Computed values

[HSE] ordered Ba0.5Sr0.5Nb2O6(001) (P4/mmm), terminated by half a plane of BaO2 over Nb2O4, from the bulk band edges: valence band maximum below the vacuum level = 6.24 eV
[HSE] m-hafnium(IV) oxide, Al–Lu complex (AlHf–LuHf): pair binding energy (Al_Hf (q = -1) + Lu_Hf (q = -1) → (Al_Hf–Lu_Hf) (q = -2), energy cost of separating the pair) = 0.01 eV
[HSE] InGaZnO4 (indium gallium zinc oxide) (P2/m), Mg–vacancy complex (MgZn–VGa), compositionally ordered alloy (remark: the host may rearrange around Mg_Zn–v_Ga(0); the host may rearrange around v_Ga(0); v_Ga can rearrange into a lower defect): pair binding energy (Fermi energy at the valence band edge, energy cost of separating the pair) = 0.07 eV, pair binding energy (Fermi energy at mid-gap, energy cost of separating the pair) = 0.07 eV, pair binding energy (neutral defects, energy cost of separating the pair) = 0.07 eV
[r²SCAN] AgF (P63/mmc), (10-10) surface, ending in Ag over 2 F: outward relaxation of surface Ag atoms relative to the slab center = -0.46 Å
[r²SCAN with HSE06 band edges] Y(SeO3)F (P21/m), O vacancy, site 2e at 0.08 0.25 0.48, in the growth that favours it most (remark: further charges may be stable): formation energy in the +2 charge state with the Fermi level at the valence band maximum = -1.80 eV, formation energy in the +1 charge state with the Fermi level at the valence band maximum = -0.46 eV, formation energy in the 0 charge state with the Fermi level at the valence band maximum = 1.61 eV
[r²SCAN] Ta2Co (I4/mcm), interchange of one Co atom and one Ta atom, charge: 0: antisite pair formation energy (nearby sites) = 2.90 eV
[r²SCAN with HSE06 band edges] Ca4Si2O7F2 (P21/c), Dy on Ca's site, site 4e at 0.03 0.08 0.32: ZPL position for hole capture by a center of charge 0 = 5.60 eV, E_rel (h⁺ capture at q = 0) = 1.19 eV, mean phonon energy ħω for hole capture at q = 0 = 61 meV, lower bound on the Huang–Rhys factor S for hole capture in charge state 0 = 19.6, classical nonradiative hole-trapping barrier (defect charge 0 before capture) = 4.09 eV, free-to-bound emission peak (radiative hole capture, initial q = 0) = 4.41 eV
[r²SCAN] CaIrZn2(100) (Cmcm), terminated by CaIrZn2 over CaIrZn2: outward relaxation of surface Ca atoms relative to the slab center = -0.02 Å, outward relaxation of surface Ir atoms relative to the slab center = -0.09 Å, outward relaxation of surface Zn atoms relative to the slab center = -0.10 Å